Simulation summary

FePd4Cu3 in P4/mmm
functional: r2SCAN
ħω_p (intraband, unscreened): 4.95 eV
smallest principal Drude plasma energy ħω_p: 4.57 eV
Q_LSP (−ε′/ε″) at 633 nm: 0.66
αs (opaque sample): 33 %
visible light transmission (VLT) through a 10 nm film: 21 %
width of the photon-energy range with hyperbolic dispersion: 0.00 eV

HfNi3 in R-3m
functional: r2SCAN
bulk modulus K: 201 GPa

Sc2IrPtGa4 in Amm2
functional: r2SCAN
product of resistivity and electron mean free path along the least favourable axis: 17.8 ×10⁻¹⁶ Ω m²

LiPuF4 in I41/a
functional: HSE06
calculated Eg^dir: 3.72 eV